First-principles data

Formula  Theory  Remark  Energy of a form that breaks surface bonds, relative to the lowest intact form [eV]
a 6-atom Fe cluster on α-cristobalite SiO2(101) with 4.9 F per nm²  r2SCAN+rVV10  this method missed its lab check; reactions weren't searched for, so a lower one may exist  0.05
3-atom Fe cluster on the bare, p(2×2)-reconstructed Si(100) surface with buckled dimers  r2SCAN+rVV10  this method missed its lab check; reactions weren't searched for, so a lower one may exist  -0.85
Al5 cluster adsorbed on clean RuO₂(110)  DFT-PBEsol  the slab's magnetism may be an artefact; the same calculation in r2SCAN+rVV10 missed its lab check; reactions weren't searched for, so a lower one may exist  -4.46
a 4-atom Re cluster on monolayer 1T-HfS2  r2SCAN+rVV10  this method missed its lab check; reactions weren't searched for, so a lower one may exist  -4.09
3-atom tantalum cluster supported on β-Si₃N₄(101̄0) bearing 4.5 NH₂ and 4.5 NH per square nanometre  r2SCAN+rVV10  this method missed its lab check; reactions weren't searched for, so a lower one may exist  -1.73
Co_4 on NH-terminated TiN(111), NH filling every site of the next N layer  r2SCAN+rVV10  an idealized termination; this method missed its lab check; reactions weren't searched for, so a lower one may exist  -0.63